Q: What does HSE06 on r²SCAN+rVV10 geometries give for a free-standing Hf$_{0.5}$Zr$_{0.5}$O$_2$ slab (parent phase: polar orthorhombic Pca21, orientation: (101), cation layers: 8) (polarization along the c axis, alternating Hf/Zr layers, coverage of 1 HF per 37 Å² on each surface) (remark: not checked against measurements; the bare film is only metastable; it may have no barrier to the lower form; sensitive to the arrangement of H; only metastable)?
A: The ΔIP vs. bare film (bulk VBM reference, mean of both surfaces) is 1.22 eV.